With AM05, we obtain for B2 YAu a bulk modulus K of 104 GPa.